Computed values

With DFT-HSE06, we obtain for O on N's site in a stack of monoclinic HfO2(010) between TiN(001) electrodes (in the electrode, 4.2 Å from interface 2, coordinated by 6 Ti, 9.4×10¹³ cm⁻²) (remark: one site in one model) a net atomic charge of O from Bader analysis of -1.49 e.
With LAK, we obtain for O-substituted N site in an a-Al2O3 layer stack contacted by TiN(001) electrodes (in the electrode, 4.2 Å from interface 1, coordinated by 6 Ti, 8.6×10¹³ cm⁻²) (remark: one site in one model) a net atomic charge of O from Bader analysis of -1.48 e.